Computed values

[HSE06 on r²SCAN geometries] glassy In2O3, In atom (bonded to 5 O; 2.99 Å from the defect) at interstitial H (charge -1; as a hydroxyl; nearest metals In at 2.3 Å, In at 2.6 Å, In at 2.7 Å, In at 2.8 Å and In at 3.0 Å) (remark: such values missed their lab check, which had only other elements; a learned potential made the glass; it may ionize in a larger cell; metals trap two of the electrons, and in HSE06 such forms are almost never as stable as charge +1; includes a lasting rearrangement of the glass): C_Q(¹¹⁵In) = 198 MHz
[r²SCAN] amorphous In-Ga-Zn oxide (In:Ga:Zn = 2:1:2), In atom (bonded to 4 O; to 5 O without the defect; 2.42 Å from the defect) at an O vacancy (charge 0; the missing O was bonded to 3 In and 1 Ga; nearest metals Ga at 1.6 Å, In at 1.9 Å, In at 2.4 Å, In at 2.4 Å and Ga at 3.5 Å) (remark: such values missed their lab check, which had only other elements; a learned potential made the glass): C_Q(¹¹⁵In) = -241 MHz, asymmetry parameter of the nuclear quadrupole interaction = 0.87
[LAK on r²SCAN geometries] amorphous oxide of In and Ga in the atomic ratio 2:1, In atom (bonded to 5 O; 3.28 Å from the defect) at an O vacancy (charge +2; the missing O was bonded to 1 In and 2 Ga; nearest metals Ga at 2.1 Å, In at 2.4 Å, Ga at 2.6 Å, In at 3.3 Å and In at 3.3 Å) (remark: such values missed their lab check, which had only other elements; a learned potential made the glass): C_Q(¹¹⁵In) = 220 MHz
[r²SCAN] a-InGaZnO4 (cooling rate 270 K/ps), In atom (bonded to 5 O; 2.53 Å from the defect) at interstitial H (charge +1; as a hydroxyl; nearest metals Zn at 2.3 Å, In at 2.5 Å, Zn at 2.8 Å, In at 2.9 Å and Zn at 3.1 Å) (remark: such values missed their lab check, which had only other elements; a learned potential made the glass): C_Q(¹¹⁵In) = 159 MHz, asymmetry parameter of the nuclear quadrupole interaction = 0.81
[HSE06 on r²SCAN geometries] In-Ga-Zn oxide (amorphous, 3:1:1 metal atomic ratio), In atom (bonded to 6 O; to 7 O without the defect; 2.66 Å from the defect) at an O vacancy (charge +2; the missing O was bonded to 2 In, 1 Ga and 1 Zn; nearest metals Zn at 2.1 Å, In at 2.4 Å, Ga at 2.5 Å, In at 2.7 Å and Zn at 3.3 Å) (remark: such values missed their lab check, which had only other elements; a learned potential made the glass; includes a lasting rearrangement of the glass): C_Q(¹¹⁵In) = -398 MHz
[LAK on r²SCAN geometries] amorphous In-Ga-Zn oxide (In:Ga:Zn = 4:1:1), In atom (bonded to 5 O and 1 H; to 6 O without the defect; 1.90 Å from the defect) at an O vacancy holding one H (charge +1; as H on metal; the missing O was bonded to 2 In and 1 Ga; nearest metals In at 2.0 Å, In at 2.2 Å, Ga at 2.9 Å, In at 3.3 Å and In at 3.9 Å) (remark: such values missed their lab check, which had only other elements; a learned potential made the glass; includes a lasting rearrangement of the glass): C_Q(¹¹⁵In) = -159 MHz
[HSE06 on r²SCAN geometries] In-Ga-Zn oxide (amorphous, 2:1:1 metal atomic ratio), In atom (bonded to 6 O; 3.24 Å from the defect) at interstitial H (charge +1; as a hydroxyl; nearest metals Zn at 2.5 Å, In at 2.5 Å, In at 2.6 Å, Ga at 2.7 Å and In at 3.1 Å) (remark: such values missed their lab check, which had only other elements; a learned potential made the glass; the sign means little, as η is near 1): C_Q(¹¹⁵In) = 111 MHz
[HSE06 on r²SCAN geometries] In-Ga-Zn oxide (amorphous, 3:1:2 metal atomic ratio), In atom (bonded to 6 O; 2.84 Å from the defect) at interstitial H (charge +1; as a hydroxyl; nearest metals Ga at 2.7 Å, In at 2.8 Å, In at 2.8 Å, In at 2.8 Å and Zn at 2.9 Å) (remark: such values missed their lab check, which had only other elements; a learned potential made the glass; includes a lasting rearrangement of the glass): C_Q(¹¹⁵In) = 172 MHz